Q: What does r²SCAN give for the Ga<sub>Mn</sub> defect in wolframite-type manganese molybdate (1 in 4) (remark: not the ground state)?
A: The net magnetic moment of the simulation cell (spin only) is 16 μ_B and the largest on-site spin moment is 4.263 μ_B.

Q: What does PBE+rVV10L give for the Bi<sub>Hf</sub> defect in HfO<sub>6</sub>Sr<sub>2</sub>Ti in No. 87 (1 in 4) (remark: doubtful)?
A: The net magnetic moment of the simulation cell (spin only) is 0.109 μ_B and the largest on-site spin moment is 0.019 μ_B.